Calculations on Sc3ZrPt2 (space group Pmc21) with r2SCAN yield a mean Bader charge on scandium atoms of 1.51 e, a mean Bader charge on zirconium atoms of 1.40 e and a mean Bader charge on platinum atoms of -2.96 e.
Calculations on NiGaIO6 (space group P-31c) with r2SCAN yield a mean Bader charge on nickel atoms of 1.42 e, a mean Bader charge on gallium atoms of 2.02 e, a mean Bader charge on iodine atoms of 3.62 e and a mean Bader charge on oxygen atoms of -1.18 e.
Calculations on Ca2MgIn9 (space group P4/mmm) with r2SCAN yield a mean Bader charge on calcium atoms of 1.31 e, a mean Bader charge on magnesium atoms of 1.48 e and a mean Bader charge on indium atoms of -0.45 e.
Calculations on KLiCu2Se2 (space group P-3m1) with r2SCAN yield a mean Bader charge on potassium atoms of 0.79 e, a mean Bader charge on lithium atoms of 0.89 e, a mean Bader charge on copper atoms of 0.21 e and a mean Bader charge on selenium atoms of -1.05 e.
With r2SCAN, we obtain for SrY3Pt8 (space group P3m1) a mean Bader charge on strontium atoms of 1.32 e, a mean Bader charge on yttrium atoms of 1.78 e and a mean Bader charge on platinum atoms of -0.83 e.
With r²SCAN+U, we obtain for Tl2InVF6 (space group P-1) a mean Bader charge on thallium atoms of 0.86 e, a mean Bader charge on indium atoms of 0.98 e, a mean Bader charge on vanadium atoms of 2.10 e and a mean Bader charge on fluorine atoms of -0.80 e.
With r²SCAN+rVV10, we obtain for K2PdBr2Cl2 (space group Cmmm) a mean Bader charge on potassium atoms of 0.85 e, a mean Bader charge on palladium atoms of 0.53 e, a mean Bader charge on bromine atoms of -0.52 e and a mean Bader charge on chlorine atoms of -0.61 e.
Calculations on V2Ir5Pt (space group Amm2) with r2SCAN yield a mean Bader charge on vanadium atoms of 1.40 e, a mean Bader charge on iridium atoms of -0.45 e and a mean Bader charge on platinum atoms of -0.57 e.
Calculations on Lu6Ni2Sn (space group Immm) with r2SCAN yield a mean Bader charge on lutetium atoms of 1.04 e, a mean Bader charge on nickel atoms of -2.04 e and a mean Bader charge on tin atoms of -2.16 e.
With r2SCAN, we obtain for Tl3F4 (space group R-3m) a mean Bader charge on thallium atoms of 1.03 e and a mean Bader charge on fluorine atoms of -0.77 e.
Calculations on HfPdGa5 (space group P4/mmm) with r2SCAN yield a mean Bader charge on hafnium atoms of 1.37 e, a mean Bader charge on palladium atoms of -0.89 e and a mean Bader charge on gallium atoms of -0.10 e.
With r2SCAN, we obtain for Ca3Pt3Tl2Pb (space group Amm2) a mean Bader charge on calcium atoms of 1.41 e, a mean Bader charge on platinum atoms of -1.35 e, a mean Bader charge on thallium atoms of -0.10 e and a mean Bader charge on lead atoms of 0.02 e.
Calculations on Li2Pt3Sb2 (space group R3m) with r2SCAN yield a mean Bader charge on lithium atoms of 0.87 e, a mean Bader charge on platinum atoms of -0.96 e and a mean Bader charge on antimony atoms of 0.57 e.
Calculations on C15H15BrN4 (space group P21/m) with r²SCAN+rVV10 yield a mean Bader charge on carbon atoms of 0.31 e, a mean Bader charge on hydrogen atoms of 0.10 e, a mean Bader charge on nitrogen atoms of -1.33 e and a mean Bader charge on bromine atoms of -0.77 e.
With r²SCAN+U, we obtain for CaCdCoF6 (space group P-31c) a mean Bader charge on calcium atoms of 1.68 e, a mean Bader charge on cadmium atoms of 1.53 e, a mean Bader charge on cobalt atoms of 1.54 e and a mean Bader charge on fluorine atoms of -0.79 e.
With r2SCAN, we obtain for Y2Pd3Ga5 (space group Cmc21) a mean Bader charge on yttrium atoms of 1.69 e, a mean Bader charge on palladium atoms of -1.14 e and a mean Bader charge on gallium atoms of 0.01 e.
Calculations on Sn2AsSe (space group R-3m) with r²SCAN+rVV10 yield a mean Bader charge on tin atoms of 0.83 e, a mean Bader charge on arsenic atoms of -0.83 e and a mean Bader charge on selenium atoms of -0.83 e.
With r2SCAN, we obtain for CaLaPd2In4 (space group Amm2) a mean Bader charge on calcium atoms of 1.38 e, a mean Bader charge on lanthanum atoms of 1.43 e, a mean Bader charge on palladium atoms of -1.13 e and a mean Bader charge on indium atoms of -0.14 e.
With r2SCAN, we obtain for LiCaAl3N4 (space group I41/a) a mean Bader charge on lithium atoms of 0.87 e, a mean Bader charge on calcium atoms of 1.51 e, a mean Bader charge on aluminum atoms of 2.47 e and a mean Bader charge on nitrogen atoms of -2.45 e.
Calculations on C13H9NOS (space group P21) with r²SCAN+rVV10 yield a mean Bader charge on carbon atoms of 0.13 e, a mean Bader charge on hydrogen atoms of 0.07 e, a mean Bader charge on oxygen atoms of -1.20 e, a mean Bader charge on nitrogen atoms of -1.28 e and a mean Bader charge on sulfur atoms of 0.22 e.
With r2SCAN, we obtain for Hf4TiC5 (space group I4/m) a mean Bader charge on hafnium atoms of 2.06 e, a mean Bader charge on titanium atoms of 1.80 e and a mean Bader charge on carbon atoms of -2.01 e.
Calculations on Fe4P3 (space group C2/m) with r2SCAN yield a mean Bader charge on iron atoms of 0.49 e and a mean Bader charge on phosphorus atoms of -0.65 e.
With r2SCAN, we obtain for TiMo3 (space group P21/m) a mean Bader charge on titanium atoms of 1.18 e and a mean Bader charge on molybdenum atoms of -0.39 e.
Calculations on BaAu6Sb2 (space group P4/mmm) with r2SCAN yield a mean Bader charge on barium atoms of 1.38 e, a mean Bader charge on gold atoms of -0.23 e and a mean Bader charge on antimony atoms of 0.01 e.
With r2SCAN, we obtain for VMoRu2 (space group P4/mmm) a mean Bader charge on vanadium atoms of 1.16 e, a mean Bader charge on molybdenum atoms of 0.59 e and a mean Bader charge on ruthenium atoms of -0.87 e.
Calculations on VAlB4 (space group Immm) with r2SCAN yield a mean Bader charge on vanadium atoms of 1.28 e, a mean Bader charge on aluminum atoms of 2.41 e and a mean Bader charge on boron atoms of -0.92 e.
With r2SCAN, we obtain for BaSrAu2In2 (space group P-3m1) a mean Bader charge on barium atoms of 1.29 e, a mean Bader charge on strontium atoms of 1.39 e, a mean Bader charge on gold atoms of -1.28 e and a mean Bader charge on indium atoms of -0.06 e.
Calculations on V10Fe (space group C2/m) with r2SCAN yield a mean Bader charge on vanadium atoms of 0.12 e and a mean Bader charge on iron atoms of -1.24 e.
Calculations on La2MnN4 (space group Pnma) with r2SCAN yield a mean Bader charge on lanthanum atoms of 1.96 e, a mean Bader charge on manganese atoms of 1.54 e and a mean Bader charge on nitrogen atoms of -1.36 e.
With r2SCAN, we obtain for La2PtSn4 (space group Amm2) a mean Bader charge on lanthanum atoms of 1.49 e, a mean Bader charge on platinum atoms of -1.46 e and a mean Bader charge on tin atoms of -0.38 e.
Calculations on Ni5CoTe12 (space group C2/m) with r²SCAN+rVV10 yield a mean Bader charge on nickel atoms of 0.06 e, a mean Bader charge on cobalt atoms of 0.10 e and a mean Bader charge on tellurium atoms of -0.04 e.
With r²SCAN+U, we obtain for Ba5Sm8Mn4O21 (space group I4/m) a mean Bader charge on barium atoms of 1.53 e, a mean Bader charge on samarium atoms of 2.12 e, a mean Bader charge on manganese atoms of 1.41 e and a mean Bader charge on oxygen atoms of -1.44 e.